Simulation summary

Calculations on a free-standing TiO₂(110) thin film (rutile, P42/mnm, 4 cation layers) (4 adsorbed H₂O per face in a 2×1 cell (38 Å²)) with LDA on r2SCAN+rVV10 geometries (remark: not checked against measurements; these methods wrongly put other TiO2 phases below rutile) yield an E_rel (refs. bulk P42/mnm rutile and free H₂O, 0 K) of -365.9 meV per cation.